First-principles data

r2SCAN predicts that TiV5Mo6 in Immm has a perceptual lightness L* of 82, a colour parameter a* of -2, a b* value of 3 and a chroma C* of 3.